Calculated properties

With G0W0@ωB97X-D3(BJ)//ωB97X-D3(BJ), we obtain for gaseous AlCl(SH) (name: chloro(sulfanyl)aluminium) (remark: not checked against measurements) a binding energy of the occupied level numbered 1 from the HOMO, degenerate sets counted once of 8.7 eV, a binding energy of the occupied level numbered 2 from the HOMO, degenerate sets counted once of 10.4 eV, a binding energy of the occupied level numbered 3 from the HOMO, degenerate sets counted once of 11.8 eV, a binding energy of the occupied level numbered 4 from the HOMO, degenerate sets counted once of 12.2 eV, a binding energy of the occupied level numbered 5 from the HOMO, degenerate sets counted once of 12.4 eV and a binding energy of the occupied level numbered 6 from the HOMO, degenerate sets counted once of 13.8 eV.

With G0W0@ωB97X-D3(BJ)//ωB97X-D3(BJ), we obtain for gaseous MoMe(CO)3 (name: tricarbonyl(methyl)molybdenum) (remark: not checked against measurements) a binding energy of the occupied level numbered 1 from the HOMO, degenerate sets counted once of 7.8 eV, a binding energy of the occupied level numbered 2 from the HOMO, degenerate sets counted once of 8.2 eV, a binding energy of the occupied level numbered 3 from the HOMO, degenerate sets counted once of 8.4 eV, a binding energy of the occupied level numbered 4 from the HOMO, degenerate sets counted once of 10.1 eV, a binding energy of the occupied level numbered 5 from the HOMO, degenerate sets counted once of 10.8 eV and a binding energy of the occupied level numbered 6 from the HOMO, degenerate sets counted once of 14.1 eV.

Calculations on gaseous ReF5 (name: rhenium pentafluoride) with G0W0@ωB97X-D3(BJ)//ωB97X-D3(BJ) (remark: not checked against measurements) yield a binding energy of the occupied level numbered 1 from the HOMO, degenerate sets counted once of 10.8 eV, a binding energy of the occupied level numbered 2 from the HOMO, degenerate sets counted once of 14.7 eV, a binding energy of the occupied level numbered 3 from the HOMO, degenerate sets counted once of 15.1 eV, a binding energy of the occupied level numbered 4 from the HOMO, degenerate sets counted once of 15.4 eV, a binding energy of the occupied level numbered 5 from the HOMO, degenerate sets counted once of 17.0 eV and a binding energy of the occupied level numbered 6 from the HOMO, degenerate sets counted once of 17.3 eV.

Calculations on gaseous Cr(acac)3 (name: tris(acetylacetonato)chromium) with G0W0@ωB97X-D3(BJ)//ωB97X-D3(BJ) (remark: not checked against measurements) yield a binding energy of the occupied level numbered 1 from the HOMO, degenerate sets counted once of 8.1 eV, a binding energy of the occupied level numbered 2 from the HOMO, degenerate sets counted once of 8.4 eV, a binding energy of the occupied level numbered 3 from the HOMO, degenerate sets counted once of 9.1 eV, a binding energy of the occupied level numbered 4 from the HOMO, degenerate sets counted once of 9.4 eV, a binding energy of the occupied level numbered 5 from the HOMO, degenerate sets counted once of 9.5 eV and a binding energy of the occupied level numbered 6 from the HOMO, degenerate sets counted once of 9.9 eV.

Calculations on gaseous AlH2I (name: dihydridoiodoaluminium) with G0W0@ωB97X-D3(BJ)//ωB97X-D3(BJ) yield a binding energy of the occupied level numbered 1 from the HOMO, degenerate sets counted once of 10.0 eV.

With G0W0@ωB97X-D3(BJ)//ωB97X-D3(BJ), we obtain for gaseous MoBr2(CO)4 (name: dibromotetracarbonylmolybdenum) (remark: not checked against measurements) a binding energy of the occupied level numbered 1 from the HOMO, degenerate sets counted once of 8.2 eV, a binding energy of the occupied level numbered 2 from the HOMO, degenerate sets counted once of 8.8 eV, a binding energy of the occupied level numbered 3 from the HOMO, degenerate sets counted once of 9.4 eV, a binding energy of the occupied level numbered 4 from the HOMO, degenerate sets counted once of 9.8 eV, a binding energy of the occupied level numbered 5 from the HOMO, degenerate sets counted once of 10.3 eV and a binding energy of the occupied level numbered 6 from the HOMO, degenerate sets counted once of 10.6 eV.

With G0W0@ωB97X-D3(BJ)//ωB97X-D3(BJ), we obtain for gaseous GaMe3(py) (name: trimethyl(pyridine)gallium) a binding energy of the occupied level numbered 1 from the HOMO, degenerate sets counted once of 8.8 eV.

With G0W0@ωB97X-D3(BJ)//ωB97X-D3(BJ), we obtain for gaseous SiF2ClI (name: chlorodifluoroiodosilane) a binding energy of the occupied level numbered 1 from the HOMO, degenerate sets counted once of 10.8 eV, a binding energy of the occupied level numbered 2 from the HOMO, degenerate sets counted once of 12.7 eV, a binding energy of the occupied level numbered 3 from the HOMO, degenerate sets counted once of 13.1 eV, a binding energy of the occupied level numbered 4 from the HOMO, degenerate sets counted once of 13.5 eV, a binding energy of the occupied level numbered 5 from the HOMO, degenerate sets counted once of 15.5 eV and a binding energy of the occupied level numbered 6 from the HOMO, degenerate sets counted once of 16.1 eV.

Calculations on gaseous P(OMe) (name: methoxophosphorus) with G0W0@ωB97X-D3(BJ)//ωB97X-D3(BJ) (remark: not checked against measurements) yield a binding energy of the occupied level numbered 1 from the HOMO, degenerate sets counted once of 8.4 eV, a binding energy of the occupied level numbered 2 from the HOMO, degenerate sets counted once of 9.0 eV, a binding energy of the occupied level numbered 3 from the HOMO, degenerate sets counted once of 12.0 eV, a binding energy of the occupied level numbered 4 from the HOMO, degenerate sets counted once of 12.1 eV, a binding energy of the occupied level numbered 5 from the HOMO, degenerate sets counted once of 12.8 eV and a binding energy of the occupied level numbered 6 from the HOMO, degenerate sets counted once of 14.0 eV.

Calculations on gaseous IrCl2Br2 (name: dibromodichloroiridium) with G0W0@ωB97X-D3(BJ)//ωB97X-D3(BJ) (remark: not checked against measurements; a ground state's spin is unsure) yield a binding energy of the occupied level numbered 1 from the HOMO, degenerate sets counted once of 9.5 eV, a binding energy of the occupied level numbered 2 from the HOMO, degenerate sets counted once of 9.6 eV, a binding energy of the occupied level numbered 3 from the HOMO, degenerate sets counted once of 9.8 eV, a binding energy of the occupied level numbered 4 from the HOMO, degenerate sets counted once of 9.8 eV, a binding energy of the occupied level numbered 5 from the HOMO, degenerate sets counted once of 10.0 eV and a binding energy of the occupied level numbered 6 from the HOMO, degenerate sets counted once of 11.1 eV.

Calculations on gaseous MgEtCl (name: chloro(ethyl)magnesium) with G0W0@ωB97X-D3(BJ)//ωB97X-D3(BJ) yield a binding energy of the occupied level numbered 1 from the HOMO, degenerate sets counted once of 9.4 eV.

With G0W0@ωB97X-D3(BJ)//ωB97X-D3(BJ), we obtain for gaseous Pb(OH) (name: hydroxolead) (remark: not checked against measurements) a binding energy of the occupied level numbered 1 from the HOMO, degenerate sets counted once of 6.7 eV, a binding energy of the occupied level numbered 2 from the HOMO, degenerate sets counted once of 10.4 eV, a binding energy of the occupied level numbered 3 from the HOMO, degenerate sets counted once of 10.7 eV, a binding energy of the occupied level numbered 4 from the HOMO, degenerate sets counted once of 10.7 eV, a binding energy of the occupied level numbered 5 from the HOMO, degenerate sets counted once of 13.7 eV and a binding energy of the occupied level numbered 6 from the HOMO, degenerate sets counted once of 14.2 eV.

Calculations on gaseous MoCpH(CO) (name: carbonyl(cyclopentadienyl)hydridomolybdenum) with G0W0@ωB97X-D3(BJ)//ωB97X-D3(BJ) (remark: not checked against measurements) yield a binding energy of the occupied level numbered 1 from the HOMO, degenerate sets counted once of 6.8 eV, a binding energy of the occupied level numbered 2 from the HOMO, degenerate sets counted once of 7.1 eV, a binding energy of the occupied level numbered 3 from the HOMO, degenerate sets counted once of 9.7 eV, a binding energy of the occupied level numbered 4 from the HOMO, degenerate sets counted once of 10.2 eV, a binding energy of the occupied level numbered 5 from the HOMO, degenerate sets counted once of 12.9 eV and a binding energy of the occupied level numbered 6 from the HOMO, degenerate sets counted once of 13.5 eV.

Calculations on gaseous Ag(MeCp) (name: (methylcyclopentadienyl)silver) with G0W0@ωB97X-D3(BJ)//ωB97X-D3(BJ) (remark: not checked against measurements) yield a binding energy of the occupied level numbered 1 from the HOMO, degenerate sets counted once of 7.2 eV, a binding energy of the occupied level numbered 2 from the HOMO, degenerate sets counted once of 7.4 eV, a binding energy of the occupied level numbered 3 from the HOMO, degenerate sets counted once of 11.3 eV, a binding energy of the occupied level numbered 4 from the HOMO, degenerate sets counted once of 11.4 eV, a binding energy of the occupied level numbered 5 from the HOMO, degenerate sets counted once of 11.6 eV and a binding energy of the occupied level numbered 6 from the HOMO, degenerate sets counted once of 11.8 eV.

Calculations on gaseous IrO2Cl2 (name: dichlorodioxoiridium) with G0W0@ωB97X-D3(BJ)//ωB97X-D3(BJ) (remark: not checked against measurements) yield a binding energy of the occupied level numbered 1 from the HOMO, degenerate sets counted once of 10.1 eV, a binding energy of the occupied level numbered 2 from the HOMO, degenerate sets counted once of 10.6 eV, a binding energy of the occupied level numbered 3 from the HOMO, degenerate sets counted once of 11.9 eV, a binding energy of the occupied level numbered 4 from the HOMO, degenerate sets counted once of 12.1 eV, a binding energy of the occupied level numbered 5 from the HOMO, degenerate sets counted once of 12.4 eV and a binding energy of the occupied level numbered 6 from the HOMO, degenerate sets counted once of 12.6 eV.

Calculations on gaseous VO(OiPr)3 (name: triisopropoxooxovanadium) with G0W0@ωB97X-D3(BJ)//ωB97X-D3(BJ) (remark: not checked against measurements) yield a binding energy of the occupied level numbered 1 from the HOMO, degenerate sets counted once of 9.8 eV, a binding energy of the occupied level numbered 2 from the HOMO, degenerate sets counted once of 10.3 eV, a binding energy of the occupied level numbered 3 from the HOMO, degenerate sets counted once of 10.8 eV, a binding energy of the occupied level numbered 4 from the HOMO, degenerate sets counted once of 11.2 eV, a binding energy of the occupied level numbered 5 from the HOMO, degenerate sets counted once of 12.4 eV and a binding energy of the occupied level numbered 6 from the HOMO, degenerate sets counted once of 12.8 eV.

With G0W0@ωB97X-D3(BJ)//ωB97X-D3(BJ), we obtain for gaseous BMe2I (name: iododimethylborane) a binding energy of the occupied level numbered 1 from the HOMO, degenerate sets counted once of 9.5 eV, a binding energy of the occupied level numbered 2 from the HOMO, degenerate sets counted once of 9.9 eV, a binding energy of the occupied level numbered 3 from the HOMO, degenerate sets counted once of 11.1 eV, a binding energy of the occupied level numbered 4 from the HOMO, degenerate sets counted once of 12.3 eV, a binding energy of the occupied level numbered 5 from the HOMO, degenerate sets counted once of 14.1 eV and a binding energy of the occupied level numbered 6 from the HOMO, degenerate sets counted once of 14.4 eV.

With G0W0@ωB97X-D3(BJ)//ωB97X-D3(BJ), we obtain for gaseous LaCl2(SH) (name: dichloro(sulfanyl)lanthanum) (remark: not checked against measurements) a binding energy of the occupied level numbered 1 from the HOMO, degenerate sets counted once of 9.9 eV, a binding energy of the occupied level numbered 2 from the HOMO, degenerate sets counted once of 10.1 eV, a binding energy of the occupied level numbered 3 from the HOMO, degenerate sets counted once of 11.4 eV, a binding energy of the occupied level numbered 4 from the HOMO, degenerate sets counted once of 11.7 eV, a binding energy of the occupied level numbered 5 from the HOMO, degenerate sets counted once of 11.9 eV and a binding energy of the occupied level numbered 6 from the HOMO, degenerate sets counted once of 12.3 eV.

Calculations on gaseous Ta(OH)4 (name: tetrahydroxotantalum) with G0W0@ωB97X-D3(BJ)//ωB97X-D3(BJ) (remark: not checked against measurements) yield a binding energy of the occupied level numbered 1 from the HOMO, degenerate sets counted once of 6.7 eV, a binding energy of the occupied level numbered 2 from the HOMO, degenerate sets counted once of 11.4 eV, a binding energy of the occupied level numbered 3 from the HOMO, degenerate sets counted once of 11.8 eV, a binding energy of the occupied level numbered 4 from the HOMO, degenerate sets counted once of 12.1 eV, a binding energy of the occupied level numbered 5 from the HOMO, degenerate sets counted once of 12.3 eV and a binding energy of the occupied level numbered 6 from the HOMO, degenerate sets counted once of 12.8 eV.

With G0W0@ωB97X-D3(BJ)//ωB97X-D3(BJ), we obtain for gaseous CClI3 (name: chlorotriiodomethane) a binding energy of the occupied level numbered 1 from the HOMO, degenerate sets counted once of 9.4 eV, a binding energy of the occupied level numbered 2 from the HOMO, degenerate sets counted once of 9.7 eV, a binding energy of the occupied level numbered 3 from the HOMO, degenerate sets counted once of 10.4 eV, a binding energy of the occupied level numbered 4 from the HOMO, degenerate sets counted once of 10.6 eV, a binding energy of the occupied level numbered 5 from the HOMO, degenerate sets counted once of 11.8 eV and a binding energy of the occupied level numbered 6 from the HOMO, degenerate sets counted once of 14.5 eV.

With G0W0@ωB97X-D3(BJ)//ωB97X-D3(BJ), we obtain for gaseous nPrNH2 (name: propylamine) a binding energy of the occupied level numbered 1 from the HOMO, degenerate sets counted once of 9.5 eV, a binding energy of the occupied level numbered 2 from the HOMO, degenerate sets counted once of 12.2 eV, a binding energy of the occupied level numbered 3 from the HOMO, degenerate sets counted once of 12.6 eV, a binding energy of the occupied level numbered 4 from the HOMO, degenerate sets counted once of 13.3 eV, a binding energy of the occupied level numbered 5 from the HOMO, degenerate sets counted once of 13.4 eV and a binding energy of the occupied level numbered 6 from the HOMO, degenerate sets counted once of 14.3 eV.

With G0W0@ωB97X-D3(BJ)//ωB97X-D3(BJ), we obtain for gaseous AsCl2(hmds) (name: (bis(trimethylsilyl)amino)dichloroarsine) a binding energy of the occupied level numbered 1 from the HOMO, degenerate sets counted once of 9.6 eV, a binding energy of the occupied level numbered 2 from the HOMO, degenerate sets counted once of 9.8 eV, a binding energy of the occupied level numbered 3 from the HOMO, degenerate sets counted once of 11.0 eV, a binding energy of the occupied level numbered 4 from the HOMO, degenerate sets counted once of 11.0 eV, a binding energy of the occupied level numbered 5 from the HOMO, degenerate sets counted once of 11.1 eV and a binding energy of the occupied level numbered 6 from the HOMO, degenerate sets counted once of 11.5 eV.

With G0W0@ωB97X-D3(BJ)//ωB97X-D3(BJ), we obtain for gaseous Zr(MeCp)(OMe) (name: methoxo(methylcyclopentadienyl)zirconium) (remark: not checked against measurements) a binding energy of the occupied level numbered 1 from the HOMO, degenerate sets counted once of 5.7 eV, a binding energy of the occupied level numbered 2 from the HOMO, degenerate sets counted once of 6.1 eV, a binding energy of the occupied level numbered 3 from the HOMO, degenerate sets counted once of 8.7 eV, a binding energy of the occupied level numbered 4 from the HOMO, degenerate sets counted once of 8.8 eV, a binding energy of the occupied level numbered 5 from the HOMO, degenerate sets counted once of 10.3 eV and a binding energy of the occupied level numbered 6 from the HOMO, degenerate sets counted once of 12.6 eV.

With G0W0@ωB97X-D3(BJ)//ωB97X-D3(BJ), we obtain for gaseous Sn(tBu) (name: (tert-butyl)tin) (remark: not checked against measurements) a binding energy of the occupied level numbered 1 from the HOMO, degenerate sets counted once of 6.6 eV, a binding energy of the occupied level numbered 2 from the HOMO, degenerate sets counted once of 8.0 eV, a binding energy of the occupied level numbered 3 from the HOMO, degenerate sets counted once of 8.2 eV, a binding energy of the occupied level numbered 4 from the HOMO, degenerate sets counted once of 11.8 eV, a binding energy of the occupied level numbered 5 from the HOMO, degenerate sets counted once of 12.5 eV and a binding energy of the occupied level numbered 6 from the HOMO, degenerate sets counted once of 13.2 eV.

Calculations on gaseous Ru(allyl)I(CO)3 (name: (allyl)tricarbonyliodoruthenium) with G0W0@ωB97X-D3(BJ)//ωB97X-D3(BJ) (remark: not checked against measurements) yield a binding energy of the occupied level numbered 1 from the HOMO, degenerate sets counted once of 8.5 eV, a binding energy of the occupied level numbered 2 from the HOMO, degenerate sets counted once of 9.5 eV, a binding energy of the occupied level numbered 3 from the HOMO, degenerate sets counted once of 9.8 eV, a binding energy of the occupied level numbered 4 from the HOMO, degenerate sets counted once of 9.8 eV, a binding energy of the occupied level numbered 5 from the HOMO, degenerate sets counted once of 10.5 eV and a binding energy of the occupied level numbered 6 from the HOMO, degenerate sets counted once of 12.0 eV.